{"formula": "HNMe2 adsorbed on amorphous SiO2 with 4.1 OH per nm²", "case": "coverage 0.69 per nm², intact", "xc": "RPBE-D3//r2SCAN+rVV10", "remark": "the same calculation in r2SCAN+rVV10 missed its lab check; one small patch, and a learned potential made the glass; the surface is metastable, as it has a lower form; at best metastable, as a reacted form is lower in r2SCAN+rVV10", "adsorbate binding energy Eb (more negative = stronger binding) [eV]": -0.97}
{"formula": "benzaldehyde adsorbed on bare θ-TaN(0001), ending in Ta", "case": "coverage 1.12 per nm², intact", "xc": "r2SCAN+rVV10", "remark": "the surface is metastable, as it has a lower form", "shortest C-Ta bond length between adsorbate and surface [angstrom]": 2.15, "shortest H-Ta bond length between adsorbate and surface [angstrom]": 2.23, "shortest O-Ta bond length between adsorbate and surface [angstrom]": 1.98, "largest change in carbon-oxygen bond length on adsorption [angstrom]": 0.184, "largest C-C bond length change, adsorbed minus free molecule [angstrom]": 0.112, "largest change in carbon-hydrogen bond length on adsorption [angstrom]": 0.038}
{"formula": "MoCp(CO) adsorbed on Mo(111)", "xc": "optB88-vdW//rev-vdW-DF2", "remark": "the same calculation in rev-vdW-DF2 missed its lab check", "E_f (vs. Mo(s), CH4(g), H2O(g), H2(g)) [eV]": 4.57}
{"formula": "Cd-doped InP (F-43m, 7.3×10²⁰ cm⁻³, 3.7% of In sites substituted)", "case": "periodic array of neutral dopants, at the undoped r2SCAN+rVV10 lattice, no spin-orbit coupling", "xc": "HSE06 on r2SCAN geometries", "remark": "not checked against measurements", "Fermi level penetration into the valence band (rigid bands of the pure host, same hole density) [eV]": 0.204, "N(EF) of the undoped host with rigid bands at the same hole concentration [per eV per cm³]": 5.5e+21}
{"formula": "interstitial H in amorphous InGaZnO4 (cooled at 270 K/ps)", "case": "mean over samples", "xc": "DFT (r2SCAN)", "remark": "a learned potential made the glass; not checked against measurements; the RPA puts such levels lower in energy; some of its traps are shallow in r2SCAN, and may ionise in a larger cell", "depth of the thermodynamic transition level ε(+1/-1) below the CBM, using the most stable site for each charge [eV]": -0.64}
{"formula": "gas-phase abstraction Ru(C6H6)(chd) + Cl → Ru(cyclo[CH2CHCHCHCHCH])(C6H6) + HCl", "case": "chd: 1,3-cyclohexadiene", "xc": "ωB97M-V//ωB97X-D3(BJ)", "remark": "this method missed its lab check on transition metals' reaction enthalpies", "molar reaction enthalpy ΔrH at T = 298 K [kJ mol⁻¹]": -78.3, "ΔGr at 1 bar and 100 °C [kJ mol⁻¹]": -88.8, "ΔGr at 1 bar and 200 °C [kJ mol⁻¹]": -91.8, "ΔGr at 1 bar and 300 °C [kJ mol⁻¹]": -94.8, "ΔGr at 1 bar and 400 °C [kJ mol⁻¹]": -97.8}
{"formula": "reaction (MeCp)* → cyclo[C(CH2)CHCHCHCH]* + H* on Ru(0001)", "xc": "r2SCAN+rVV10//rev-vdW-DF2", "remark": "not checked against measurements", "surface reaction energy ΔE, each adsorbate in its own cell [eV]": -0.67}
{"formula": "amorphous In-Ga-Zn oxide (In:Ga:Zn = 2:1:1)", "case": "In atom (bonded to 5 O at 2.07 to 2.19 Å), defect-free, quenched sample 5", "xc": "HSE06 on r2SCAN geometries", "remark": "such values missed their lab check, which had only other elements; a learned potential made the glass; the sign means little, as η is near 1", "¹¹⁵In C_Q [MHz]": -216}
{"formula": "amorphous In-Zn-O with In:Zn = 5:1", "case": "In atom (bonded to 5 O at 1.99 to 2.32 Å), defect-free, quenched sample 1", "xc": "HSE06 on r2SCAN geometries", "remark": "such values missed their lab check, which had only other elements; a learned potential made the glass; the sign means little, as η is near 1", "¹¹⁵In C_Q [MHz]": 138}
{"formula": "amorphous oxide with a metal composition of In:Ga:Zn = 5:1:6", "case": "O atom (bonded to 2 In and 2 Zn; 3.33 Å from the defect) at interstitial H (charge -1; as H on metal; nearest metals Zn at 1.7 Å, Zn at 1.8 Å, In at 2.6 Å, In at 2.9 Å and Ga at 3.0 Å)", "xc": "LAK on r2SCAN geometries", "remark": "such values missed their lab check; a learned potential made the glass; usually not the lowest form at this charge", "nuclear quadrupole coupling constant C_Q of ¹⁷O [MHz]": 2.79}
{"formula": "parallel bilayer of HfS2 on H-MoTe2 in AbA CaB stacking", "case": "sites lettered from the bottom, anions in capitals, strained to a common lattice", "xc": "r2SCAN+rVV10", "remark": "not checked against measurements; rough, as the gap is nearly or fully closed", "total energy minus that of the AbA BcA-stacked structure [meV per unit cell]": 26.78, "vdW gap d_vdW (atomic plane to atomic plane) [angstrom]": 3.426, "electrostatic potential offset between vacuum plateaus (top minus bottom) [mV]": -88.9, "rigid-layer shear mode frequency [cm-1]": 9.0, "rigid-layer compressional mode frequency [cm-1]": 25.8, "interlayer electron transfer (bottom to top) [×10¹² cm⁻²]": 3.17}
{"formula": "reaction Sc(C2H5)Cp2* + H* → ScCp2* + C2H6* on Al/Sc-terminated Al3Sc(111)", "xc": "optB88-vdW//rev-vdW-DF2", "remark": "this method puts whole depositions too far uphill", "surface reaction energy ΔE, each adsorbate in its own cell [eV]": -0.51}
{"formula": "W(110) (clean surface)", "case": "reaction [C4H7O]* + Hf(NMe2)4 → NMe2* + [C4H7O]Hf(NMe2)3* (Hf(NMe2)4 = tetrakis(dimethylamido)hafnium) at a full inhibitor layer of butanal (bound by butanal → C4H7O* + ½ H2; 4.0 per nm²), 1.48 nm² cell, gas at 10 Pa", "xc": "transition-state theory on optB88-vdW//r2SCAN+rVV10", "remark": "not checked against measurements; from a constrained structure, not a true saddle; with estimated vibrations", "log10(k/s⁻¹) from the adsorbed state at 250 °C": -30.2}
{"formula": "CuCl (110)", "case": "ligand transfer Cl* + H(Me2amd) → Me2amd* + HCl (Me2amd = N,N'-dimethylacetamidinate), which hands Me2amd to a top Cu atom (originally bonded to 3 Cl), 1.60 nm² cell", "xc": "rev-vdW-DF2//r2SCAN+rVV10", "remark": "r2SCAN+rVV10 missed its lab check on barriers; a higher saddle may lie on the way; the product has a lower form; the whole slab distorted, so it may not be the real surface", "overall energy barrier, desorption included (largest energy rise from any state to any later state) [eV]": 1.53}
{"formula": "Ge-alloyed polar Pca2₁ Hf0.5Zr0.5O2 with Ge on 3.12% of cation sites", "case": "stress-free, one quasi-random Zr16Hf15GeO64 cell", "xc": "DFT-PBEsol", "remark": "not checked against measurements", "BH [GPa]": 206, "Hill shear modulus, GH [GPa]": 103}
{"formula": "amorphous In-Ga-Zn oxide (In:Ga:Zn = 4:1:1)", "case": "O atom (bonded to 3 In; 3.71 Å from the defect) at an O vacancy holding one H (charge -1; as H on metal; the missing O was bonded to 1 In and 2 Ga; nearest metals Zn at 1.7 Å, In at 1.8 Å, In at 2.3 Å, In at 2.4 Å and Ga at 3.5 Å)", "xc": "HSE06 on r2SCAN geometries", "remark": "such values missed their lab check; a learned potential made the glass; metals trap two of the electrons, and in HSE06 such forms are almost never as stable as charge +1", "nuclear quadrupole coupling constant C_Q of ¹⁷O [MHz]": 5.73}